First-principles data

## Ti37Al27C36, amorphous phase, without spin, neighbours within 0.45 Å of the summed covalent radii
DFT-r2SCAN results
remark: a learned potential made the glass
mean number of Al neighbours of Ti: 3.52
mean number of C neighbours of Ti: 4.58
mean number of like neighbours per Ti atom: 7.28